Calculated properties

Crystal  Case  Theory  Remark  Molecular adsorption energy (negative if bound) [eV]
amorphous Al2O3 with 7.2×10¹⁴ OH/cm²  MoOCl4 adsorbed on a full inhibitor layer of (dimethylamino)trimethylsilane (bound by SiMe3(NMe2) + H* → SiC3H9* + C2H7N; 2.7 per nm²), cell footprint 1.11 nm²  r2SCAN+rVV10  not checked against measurements; one patch of a glass that a learned potential made; the slab has a lower form  -0.72
bare W(110)  butylphosphonic acid adsorbed, 1.13 nm² cell  optB88-vdW//r2SCAN+rVV10  not checked against measurements  -1.84
clean Cu(111)  butanoic acid adsorbed, cell footprint 0.88 nm²  RPBE//r2SCAN+rVV10  not checked against measurements  0.27
clean TiN (100) facet  trimethylgallium adsorbed, cell footprint 1.16 nm²  r2SCAN+rVV10  not checked against measurements  -1.57
clean Mo(110)  bis(ethylcyclopentadienyl)ruthenium adsorbed on a full inhibitor layer of 3-hexyne (bound by hexyne → C6H9* + ½ H2; 3.3 per nm²), less one molecule per cell,, cell footprint 1.54 nm²  r2SCAN+rVV10  not checked against measurements  -0.72
(2×2)-O/Ru(0001) with 1/4 ML of O at hcp sites  tricarbonyl(trimethylenemethane)ruthenium adsorbed, cell footprint 1.01 nm²  RPBE//r2SCAN+rVV10  not checked against measurements  -0.12
dried amorphous SiO2, with strained, exposed Si and 1.4 free OH per nm²  tricarbonyl(trimethylenemethane)ruthenium adsorbed on a full inhibitor layer of aniline (bound by aniline → C6H6N* + H*; 1.4 per nm²), 1.45 nm² cell  r2SCAN+rVV10  not checked against measurements; one patch of a glass that a learned potential made; the slab has a lower form  -0.67
a-Si3N4 with 4.3 NH2/nm² and 4.3 NH/nm²  H2O adsorbed on a full inhibitor layer of hexafluoroacetylacetone (enol) (bound by Hhfac + NH2* → C5HO2F6* + NH3; 1.7 per nm²), cell footprint 1.16 nm²  HSE06-D3(BJ)//r2SCAN+rVV10  r2SCAN+rVV10 missed its lab check on layers' densities and losses; one patch of a glass that a learned potential made; the slab has a lower form  -0.29
hydroxylated monoclinic ZrO2(-111) with 4.5 bridging OH nm⁻²  H2O adsorbed on a full inhibitor layer of aniline (bound by aniline + OH* → C6H6N* + H2O; 2.3 per nm²), cell footprint 1.33 nm²  rev-vdW-DF2//r2SCAN+rVV10  r2SCAN+rVV10 missed its lab check on layers' densities and losses  -0.83